At the DFT-HSE06 level, a film with its surfaces parallel to the (10-10) planes of tin monoarsenide (about 10 Å thick, with Sb for the outermost As) shows a calculated band gap of 0.0 eV.
According to TM, a sheet of CrSeI [P21/m] (2 layers) has a calculated band gap of 1.0 eV.
At the HISS level, AlNiRuNb(110) [F-43m] (10.7 Å film) shows a calculated band gap of 0.0 eV.
At the HISS level, Pd2Pt3Ba8(110) [C2/m] (15.3 Å film) shows a calculated band gap of 0.0 eV.